Calculated properties

formula & space group & system & method & remark & conduction band minimum below the vacuum level [eV] \\
\hline
beta-cobalt pyroarsenate & - & (110) surface plane, 14.9 Å thick layer & r2SCAN meta-GGA & doubtful: the cells may differ in a second way, such as a distortion that only some of them made, so their differences needn't come from the stated change & 4.53 \\
YZnPS & - & P_S^0 defect in a sheet, supercell of 32 atoms & r2SCAN+D3(BJ) & doubtful & 6.02 \\
Hf3ZrS8 & - & Te substituting for S (next to 2 Hf and 1 Zr) in a sheet, 1 in 24 & N12-SX & - & 4.83 \\
InGaAl2N4 & C2/m & (010) surface, 6.0 Å film & HSE06 hybrid DFT & - & 4.47 \\
Cd4HgTe5 & I-4m2, #119 & (100) surface plane, 9.2 Å thick layer & GGA-PBEsol & - & 4.01 \\
Hf3Zr2S9Te & Cm & sheet, 2 layers & TM & doubtful & 5.06 \\
MgY2HfO6 & P21/c, #14 & (010) surface plane, 11.3 Å thick layer & r2SCAN+D3(BJ) & - & 2.27 \\
Ga2BN2P & Imm2 & (100) surface, 9.6 Å film & r2SCAN meta-GGA & - & 3.59 \\
Na5BrI4 & I4/mmm, #139 & (001) surface plane, 15.8 Å thick layer & HSE06 hybrid DFT & - & 1.94 \\
SnGeTe2 & Pmc21, #26 & 2D form, 1 layer thick & MGGAC & doubtful & 3.15 \\
NaCl-type radium oxide & - & (110) surface plane, 22.1 Å thick layer & N12-SX & doubtful: the result may have an error that comes from the set-up or the analysis & 1.21 \\
Al5PAsSb3 & Imm2 & (010) surface, 8.4 Å film & sX-LDA & - & 4.30 \\
zinc metagermanate ilmenite & - & (10-11) surface plane, 4.1 Å thick layer & GGA-PBEsol & - & 4.37 \\
HfSn4S9Se & - & 2D form & optB88-vdW & - & 5.83 \\
BaZnTiSe4 & P4/nbm, #125 & (100) surface plane, 4.1 Å thick layer & r2SCAN+D3(BJ) & - & 3.55 \\
HgZn4STe4 & R3m & (11-20) surface, 4.3 Å film & GGA-PBEsol & - & 3.28 \\
Na2TiTeO6 & R-3, #148 & (11-20) surface plane, 5.4 Å thick layer & HISS & - & 2.77 \\
AsSeCl & C2/m, #12 & 2D form, N = 3 layers & DFT-LDA & - & 5.05 \\
CdHg4Se4Te & I-4m2, #119 & (100) surface plane, 6.6 Å thick layer & GGA-PBEsol & - & 4.54 \\
Cd2OS & Cmc21, #36 & (110) surface plane, 7.0 Å thick layer & HSE06 hybrid DFT & doubtful: the cells may differ in a second way, such as a distortion that only some of them made, so their differences needn't come from the stated change & 4.28 \\
magnesium fluoride & - & (110) thin film, ~10 Å thick & rVV10 & - & 3.24 \\
Cu2HfS2Se & C2/m & (100) surface, 9.2 Å film & HSE12 & - & 3.30 \\
GaAlAsSb & Pmm2, #25 & (100) surface plane, 14.6 Å thick layer & GGA-PBEsol & - & 4.30 \\
lanthanum triiodide & Cmcm, #63 & 2D form, N = 2 layers & r2SCAN+D3(BJ) & - & 3.86 \\